DFT results

Compound; System; Method; Result
the transition state of the gas-phase ligand exchange MoF6 + Al(N(CH3)2)3 → Mo(N(CH3)2)F5 + Al(N(CH3)2)2F; singlet path, step 2 of 2; ωB97X-D3(BJ); "Mo-F distance (bond that the reaction breaks) 2.92 Å; Mo-F Mayer bond order (bond that the reaction breaks) 0.12; Al-N distance (bond that the reaction breaks) 2.15 Å; Al-N Mayer bond order (bond that the reaction breaks) 0.35; Mo-N distance (bond that the reaction forms) 2.05 Å; Mo-N Mayer bond order (bond that the reaction forms) 0.92"
insertion channel of the gas-phase SiF2 + MoOF4 reaction leading to MoO(SiF3)F3; -; ωB97X-D3(BJ); "Mo-F distance (broken bond, in the product) 3.34 Å; Mo-F Mayer bond order (broken bond, in the product) 0.02; Mo-Si distance (new bond in the product) 2.54 Å; Mo-Si Mayer bond order (new bond in the product) 0.89; Si-F distance (new bond in the product) 1.58 Å; Si-F Mayer bond order (new bond in the product) 1.17"
MoF6 + Al(CH3)2Cl → MoClF5 + Al(CH3)2F (gas-phase ligand exchange); -; ωB97X-D3(BJ); "Mo-F distance (reacting bond in the first reactant) 1.82 Å; Mo-F Mayer bond order (reacting bond in the first reactant) 0.97; Hirshfeld charge on the Mo in the first reactant 1.15 e; Al-Cl distance (reacting bond in the second reactant) 2.11 Å; Al-Cl Mayer bond order (reacting bond in the second reactant) 1.14; Hirshfeld charge on the Al in the second reactant 0.58 e"
TS for the gas-phase reaction of MoF6 with SiH(NH2)3 to give MoHF5 and SiF(NH2)3; "singlet path; second reactant: a molecular model of a hydride on nitride; surface modeled: silicon nitride"; ωB97X-D3(BJ); "Mo-F distance (breaking bond) 1.97 Å; Mo-F Mayer bond order (breaking bond) 0.63; Si-H distance (breaking bond) 1.63 Å; Si-H Mayer bond order (breaking bond) 0.40; Mo-H distance (forming bond) 1.80 Å; Mo-H Mayer bond order (forming bond) 0.53"
gas-phase reaction MoCl5 + SiF(OSiH3)3 → MoCl4F + SiCl(OSiH3)3; "second reactant: a molecular model of a fluoride; surface modeled: silica"; ωB97X-D3(BJ); "Mo-F distance (new bond in the first product) 1.80 Å; Mo-F Mayer bond order (new bond in the first product) 0.97; Hirshfeld charge on the Mo in the first product 0.75 e; Si-Cl distance (new bond in the second product) 2.06 Å; Si-Cl Mayer bond order (new bond in the second product) 1.12; Hirshfeld charge on the Si at the reaction site in the second product 0.57 e"
transition state of the gas-phase reaction MoOF4 + SiH3NHSiH3 → MoO(N(SiH3)2)F3 + HF; "singlet path; second reactant: a molecular model of an imide bridge; surface modeled: silicon nitride"; ωB97X-V; "Mo-F distance (breaking bond) 2.26 Å; Mo-F Mayer bond order (breaking bond) 0.40; H-N distance (breaking bond) 1.32 Å; H-N Mayer bond order (breaking bond) 0.36; Mo-N distance (forming bond) 2.11 Å; Mo-N Mayer bond order (forming bond) 0.73"
gas-phase conversion of MoF6 to Mo(HCOO)F5 via protonolysis by HCOOH with release of HF; -; ωB97X-D3(BJ); "Mo-F distance (reacting bond in the first reactant) 1.82 Å; Mo-F Mayer bond order (reacting bond in the first reactant) 0.97; Hirshfeld charge on the Mo in the first reactant 1.15 e; H-O distance (reacting bond in the second reactant) 0.97 Å; H-O Mayer bond order (reacting bond in the second reactant) 0.95"
an intermediate of the gas-phase ligand exchange MoF6 + AlH(CH3)2 → MoHF5 + Al(CH3)2F; singlet, with both the old and the new bonds; ωB97X-D3(BJ); "Mo-F distance (bond that the reaction breaks) 2.19 Å; Mo-F Mayer bond order (bond that the reaction breaks) 0.34; Al-H distance (bond that the reaction breaks) 1.88 Å; Al-H Mayer bond order (bond that the reaction breaks) 0.19; Mo-H distance (bond that the reaction forms) 1.73 Å; Mo-H Mayer bond order (bond that the reaction forms) 0.74"
product adduct in the gas-phase ligand-exchange reaction of MoF6 with Zn(C2H5)2 to give Mo(C2H5)F5 and Zn(C2H5)F; multiplicity = 1; ωB97X-D3(BJ); "Mo-F distance (bond that the reaction breaks) 2.05 Å; Mo-F Mayer bond order (bond that the reaction breaks) 0.50; Zn-C distance (bond that the reaction breaks) 4.40 Å; Zn-C Mayer bond order (bond that the reaction breaks) 0.00; Mo-C distance (bond that the reaction forms) 2.15 Å; Mo-C Mayer bond order (bond that the reaction forms) 1.05"
the transition state of the gas-phase ligand exchange MoO2F2 + AlH3 → MoH(O)2F + AlH2F; singlet path, step 2 of 2; ωB97X-D3(BJ); "Mo-F distance (bond that the reaction breaks) 2.33 Å; Mo-F Mayer bond order (bond that the reaction breaks) 0.20; Al-H distance (bond that the reaction breaks) 2.33 Å; Al-H Mayer bond order (bond that the reaction breaks) 0.09; Mo-H distance (bond that the reaction forms) 1.72 Å; Mo-H Mayer bond order (bond that the reaction forms) 0.86"
gas-phase reaction MoOF4 + Si(OCH3)(OSiH3)3 → MoO(OSi(OSiH3)3)F3 + CH3F; "second reactant: a molecular model of a methoxy group; surface modeled: silica"; ωB97X-D3(BJ); "Mo-F distance (reacting bond in the first reactant) 1.84 Å; Mo-F Mayer bond order (reacting bond in the first reactant) 0.90; Hirshfeld charge on the Mo in the first reactant 1.13 e; C-O distance (reacting bond in the second reactant) 1.42 Å; C-O Mayer bond order (reacting bond in the second reactant) 0.87; Hirshfeld charge on the C in the second reactant -0.02 e"
gas-phase complex formed between MoF6 and (CH3)2NNH2 before protolysis releases HF and leaves Mo(CH3N(CH3)NH)F5; multiplicity = 1; ωB97X-D3(BJ); "Mo-F distance (bond that the reaction breaks) 1.86 Å; Mo-F Mayer bond order (bond that the reaction breaks) 0.89; H-N distance (bond that the reaction breaks) 1.02 Å; H-N Mayer bond order (bond that the reaction breaks) 0.98; Mo-N distance (bond that the reaction forms) 2.41 Å; Mo-N Mayer bond order (bond that the reaction forms) 0.58"